crystal; symmetry; method; remark; formation energy [eV per atom]
Co2ZnAl3; P4/mmm; r²SCAN; doubtful: it includes the strain energy of another functional's geometry; -0.4
Sc4CuAg3O8; Imm2, No. 44; SevenNet-0 (machine-learned potential); -; -2.3